{"formula": "Dy2PS", "sg": "R-3m", "xc": "r2SCAN, for the best-conducting or the mean polarisation", "energy of the lowest plasmon for the best-conducting or the mean polarisation [eV]": 1.87}
{"formula": "Mg₅Hf₇Zr₂N₁₄", "sg": "C2/m, monoclinic", "xc": "r2SCAN, for the best-conducting or the mean polarisation", "energy of the lowest plasmon for the best-conducting or the mean polarisation [eV]": 1.92}
{"formula": "CdIn", "sg": "I41md", "case": "wavelength: 633, thickness: 10", "xc": "PBEsol, for the best-conducting or the mean polarisation", "energy of the lowest plasmon for the best-conducting or the mean polarisation [eV]": 8.77}
{"formula": "Na₄Li₈Sn₃Sb", "sg": "R3m, rhombohedral", "xc": "r2SCAN, for the best-conducting or the mean polarisation", "remark": "above a zero of ε1 at 0.96 eV that is too damped to count", "energy of the lowest plasmon for the best-conducting or the mean polarisation [eV]": 11.31}
{"formula": "Pr₂RuZn₄", "sg": "P4/nmm, tetragonal", "xc": "r2SCAN, for the best-conducting or the mean polarisation", "remark": "above a zero of ε1 at 0.28 eV that is too damped to count", "energy of the lowest plasmon for the best-conducting or the mean polarisation [eV]": 13.36}
{"formula": "K₂Ta₂O₅", "sg": "P4₂/mmc, tetragonal", "xc": "r2SCAN, for the best-conducting or the mean polarisation", "energy of the lowest plasmon for the best-conducting or the mean polarisation [eV]": 2.21}
{"formula": "B1 tantalum monocarbide", "xc": "r2SCAN+rVV10, for the best-conducting or the mean polarisation", "remark": "above a zero of ε1 at 2.74 eV that is too damped to count", "energy of the lowest plasmon for the best-conducting or the mean polarisation [eV]": 11.87}
{"formula": "VB₄", "sg": "Pnnm, orthorhombic", "xc": "r2SCAN, for the best-conducting or the mean polarisation", "remark": "above a zero of ε1 at 1.49 eV that is too damped to count", "energy of the lowest plasmon for the best-conducting or the mean polarisation [eV]": 9.29}
{"formula": "ScZrN₂", "sg": "P6₃/mmc, hexagonal", "xc": "r2SCAN+rVV10, for the best-conducting or the mean polarisation", "remark": "above a zero of ε1 at 0.45 eV that is too damped to count", "energy of the lowest plasmon for the best-conducting or the mean polarisation [eV]": 1.65}
{"formula": "Mg4Cu4InSn3", "sg": "P-43m", "xc": "r2SCAN, for the best-conducting or the mean polarisation", "energy of the lowest plasmon for the best-conducting or the mean polarisation [eV]": 2.17}
{"formula": "Li4NbO4", "sg": "P2/c", "case": "wavelength: 633, thickness: 10", "xc": "r2SCAN, for the best-conducting or the mean polarisation", "remark": "above a zero of ε1 at 0.31 eV that is too damped to count", "energy of the lowest plasmon for the best-conducting or the mean polarisation [eV]": 1.82}
{"formula": "Li₈Cu₁₆GaSi₇", "sg": "Fm3̄m, cubic", "xc": "r2SCAN, for the best-conducting or the mean polarisation", "energy of the lowest plasmon for the best-conducting or the mean polarisation [eV]": 2.19}
{"formula": "ScTiN2", "sg": "R-3m", "xc": "r2SCAN+rVV10, for the best-conducting or the mean polarisation", "energy of the lowest plasmon for the best-conducting or the mean polarisation [eV]": 1.99}
{"formula": "Zr₂TiS₃Br₃", "sg": "Pmmn, orthorhombic", "case": "wavelength: 633, thickness: 10", "xc": "r2SCAN+rVV10, for the best-conducting or the mean polarisation", "energy of the lowest plasmon for the best-conducting or the mean polarisation [eV]": 2.01}
{"formula": "Zr₄Al₅C₇", "sg": "P6₃/mmc, hexagonal", "xc": "r2SCAN+rVV10, for the best-conducting or the mean polarisation", "energy of the lowest plasmon for the best-conducting or the mean polarisation [eV]": 1.48}
{"formula": "TiMoRe2", "sg": "R3m", "xc": "r2SCAN, for the best-conducting or the mean polarisation", "remark": "above a zero of ε1 at 0.46 eV that is too damped to count", "energy of the lowest plasmon for the best-conducting or the mean polarisation [eV]": 15.84}
{"formula": "Mo₂C₈O₂NCl₄", "sg": "Amm2, orthorhombic", "xc": "r2SCAN, for the best-conducting or the mean polarisation", "energy of the lowest plasmon for the best-conducting or the mean polarisation [eV]": 2.51}
{"formula": "Y₅N₃S₂", "sg": "R3̄m, rhombohedral", "xc": "r2SCAN, for the best-conducting or the mean polarisation", "energy of the lowest plasmon for the best-conducting or the mean polarisation [eV]": 2.08}
{"formula": "SrTm₅MgS₈", "sg": "Immm, orthorhombic", "xc": "r2SCAN, for the best-conducting or the mean polarisation", "energy of the lowest plasmon for the best-conducting or the mean polarisation [eV]": 1.92}
{"formula": "Sr₂LaMgIr", "sg": "P4/mmm, tetragonal", "xc": "r2SCAN, for the best-conducting or the mean polarisation", "remark": "above a zero of ε1 at 1.73 eV that is too damped to count", "energy of the lowest plasmon for the best-conducting or the mean polarisation [eV]": 9.97}
{"formula": "Cd₂B₉N₉", "sg": "P6̄, hexagonal", "xc": "r2SCAN, for the best-conducting or the mean polarisation", "remark": "above a zero of ε1 at 1.80 eV that is too damped to count", "energy of the lowest plasmon for the best-conducting or the mean polarisation [eV]": 2.70}
{"formula": "BSb₃N", "sg": "P321, trigonal", "case": "wavelength: 633, thickness: 10", "xc": "PBEsol, for the best-conducting or the mean polarisation", "energy of the lowest plasmon for the best-conducting or the mean polarisation [eV]": 4.56}
{"formula": "Na₂H", "sg": "Ibam, orthorhombic", "xc": "r2SCAN+rVV10, for the best-conducting or the mean polarisation", "energy of the lowest plasmon for the best-conducting or the mean polarisation [eV]": 2.81}
{"formula": "Ba₂Au₃Zn", "sg": "Fmmm, orthorhombic", "xc": "r2SCAN, for the best-conducting or the mean polarisation", "remark": "above a zero of ε1 at 3.44 eV that is too damped to count", "energy of the lowest plasmon for the best-conducting or the mean polarisation [eV]": 7.22}
{"formula": "Sc₂₀Zr₇N₂₆", "sg": "R3̄m, rhombohedral", "xc": "r2SCAN, for the best-conducting or the mean polarisation", "energy of the lowest plasmon for the best-conducting or the mean polarisation [eV]": 1.97}
{"formula": "FeCo₆Ga₅", "sg": "Cmmm, orthorhombic", "xc": "r2SCAN, for the best-conducting or the mean polarisation", "remark": "above a zero of ε1 at 1.14 eV that is too damped to count", "energy of the lowest plasmon for the best-conducting or the mean polarisation [eV]": 18.40}
{"formula": "Hg₉Al₂Ge₄F₂₄", "sg": "P1̄, triclinic", "case": "wavelength: 633, thickness: 10", "xc": "r2SCAN+D4, for the best-conducting or the mean polarisation", "remark": "above a zero of ε1 at 2.32 eV that is too damped to count", "energy of the lowest plasmon for the best-conducting or the mean polarisation [eV]": 4.68}
{"formula": "Cs₂Rb₂K₂O", "sg": "I4₁/acd, tetragonal", "case": "wavelength: 633, thickness: 10", "xc": "r2SCAN, for the best-conducting or the mean polarisation", "energy of the lowest plasmon for the best-conducting or the mean polarisation [eV]": 2.58}
{"formula": "Y5N3F4", "sg": "R-3m", "xc": "r2SCAN+D4, for the best-conducting or the mean polarisation", "energy of the lowest plasmon for the best-conducting or the mean polarisation [eV]": 2.41}
{"formula": "Ta₉As", "sg": "P4/nmm, tetragonal", "xc": "r2SCAN+rVV10, for the best-conducting or the mean polarisation", "remark": "above a zero of ε1 at 1.97 eV that is too damped to count", "energy of the lowest plasmon for the best-conducting or the mean polarisation [eV]": 21.91}
{"formula": "Sr₃Ag₈TiNb₃O₁₃", "sg": "P4/nmm, tetragonal", "xc": "r2SCAN+rVV10, for the best-conducting or the mean polarisation", "energy of the lowest plasmon for the best-conducting or the mean polarisation [eV]": 2.22}
{"formula": "Y₄BiO₄Te", "sg": "P4/mmm, tetragonal", "xc": "r2SCAN, for the best-conducting or the mean polarisation", "energy of the lowest plasmon for the best-conducting or the mean polarisation [eV]": 1.66}